First-principles data

Calculations on Co5Pt3Ge4 (space group Pm, no. 6) with PET-OMat-S (machine-learned potential) (remark: doubtful: the cell and its end members may not have kept one structure) yield an energy of mixing from Co2Ge and Pt2Ge in the Pnma structure of 49.64 meV/atom.